Al-doped Σ9 (114)[1-10] symmetric tilt grain boundary in bcc Mo, one solute per 0.84 nm² of boundary area | DFT (r2SCAN) (remark: this method missed its lab check) | segregation energy from a substitutional site in bulk Mo (negative if bound) (most stable site): -0.46 eV